Computed values

the reaction 8 AlH3(N(CH3)3)(g) + 1/2 [RuCl4]2(g) → RuAl6(s) + 2 AlHCl2(g) + 8 N(CH3)3(g) + 11 H2(g) was studied in ωB97M(2) with measured sublimation enthalpies and rev-vdW-DF2's formation energy of the solid (remark: the same calculation in ωB97M-V missed its lab check), where its enthalpy of reaction at 298 K equals -6.48 eV.
Within ωB97M(2) with measured sublimation enthalpies, the reaction Zn(C2H5)2(g) + 1/2 [CoCl2]2(g) → Co(s) + ZnCl2(g) + C2H4(g) + C2H6(g) (remark: the same calculation in ωB97M-V missed its lab check) is found to have an enthalpy of reaction at 298 K of -1.72 eV.
Within ωB97M(2) with measured sublimation enthalpies and rev-vdW-DF2's formation energy of the solid, the reaction 2 Ni(iPr-amd)2(g) + 5 Al(CH3)3(g) → Ni2Al3(s) + 2 Al(iPr-amd)(CH3)2(g) + 2 CH3CHCH2(g) + 2 CH3CCH(g) + 2 CH3CN(g) + 2 CH2NH(g) + 4 C2H2(g) + 23/2 H2(g) + CH4(g) (iPr-amd: N,N'-diisopropylacetamidinate) (remark: the same calculation in ωB97M-V missed its lab check) is found to have an enthalpy of reaction at 298 K of 13.26 eV.
Within CCSD(T) with measured sublimation enthalpies, the reaction Ir(cod)Cp(g) + 67/4 O2(g) → Ir(s) + 12 CO2(g) + CO(g) + 17/2 H2O(g) (cod: 1,5-cyclooctadiene) is found to have an enthalpy of reaction at 298 K of -73.13 eV.
the reaction Pt(CH3)3Cp(g) + 8 NH3(g) → Pt(s) + 8 HCN(g) + 15 H2(g) was studied in CCSD(T) with measured sublimation enthalpies, where its enthalpy of reaction at 298 K equals 12.34 eV.
Within CCSD(T) with measured sublimation enthalpies, the reaction WH2Cp2(g) + 10 H2O(g) → W(s) + 10 CO(g) + 16 H2(g) is found to have an enthalpy of reaction at 298 K of 10.73 eV.
the reaction 1/2 AlH3(N(CH3)3)(g) + 1/2 [Cu(Me-amd)]2(g) → Cu(s) + 1/2 AlH2(Me-amd)(g) + 1/2 HMe-amd(g) + 1/2 N(CH3)3(g) (HMe-amd: N,N'-dimethylacetamidine, Me-amd: N,N'-dimethylacetamidinate) was studied in ωB97M(2) with measured sublimation enthalpies (remark: the same calculation in ωB97M-V missed its lab check), where its enthalpy of reaction at 298 K equals -0.50 eV.
the reaction NiCp(NO)(g) + 5/2 [AlH(CH3)2]2(g) → NiAl(s) + AlCp(g) + 3 Al(CH3)3(g) + HCHO(g) + 3 H2(g) + 1/2 N2(g) was studied in CCSD(T) with measured sublimation enthalpies and rev-vdW-DF2's formation energy of the solid, where its enthalpy of reaction at 298 K equals -0.07 eV.
the reaction Ti(C6H6)2(g) + 2 SiH4(g) → TiSi2(s) + C6H6(g) + 3 C2H4(g) + H2(g) was studied in CCSD(T) with measured sublimation enthalpies and rev-vdW-DF2's formation energy of the solid, where its enthalpy of reaction at 298 K equals -1.36 eV.
Within ωB97M(2) with measured sublimation enthalpies and rev-vdW-DF2's formation energy of the solid, the reaction Mo((CH3)3CN)2(N(CH3)2)2(g) + 2 SiCl4(g) + 2 H2(g) → MoSi2(s) + 2 CH3C(CH2)CH3(g) + 2 CH3NCH2(g) + N2(g) + 8 HCl(g) (remark: the same calculation in ωB97M-V missed its lab check) is found to have an enthalpy of reaction at 298 K of 7.07 eV.
the reaction 5 TiCpCl3(g) + 31/4 Si3H8(g) → Ti5Si3(s) + 5 cyclo[CH(SiH3)CHCHCHCH](g) + 15/2 SiCl2(g) + 8 H2(g) + 31/4 SiH4(g) was studied in ωB97M-V with measured sublimation enthalpies and rev-vdW-DF2's formation energy of the solid (remark: this method missed its lab check), where its enthalpy of reaction at 298 K equals 9.29 eV.
Within ωB97M(2) with measured sublimation enthalpies, the reaction Ni(Me-amd)2(g) + 8 H2O(g) → Ni(s) + 4 CO2(g) + 4 HCN(g) + 15 H2(g) (Me-amd: N,N'-dimethylacetamidinate) (remark: the same calculation in ωB97M-V missed its lab check) is found to have an enthalpy of reaction at 298 K of 8.50 eV.